First-principles data

In the lab, MgS (Fm-3m) shows a formation enthalpy of -346 kJ/mol (298.15 K). When MgS (space group F-43m) is calculated with r²SCANh, the formation energy from the elements is -1.7 eV atom⁻¹.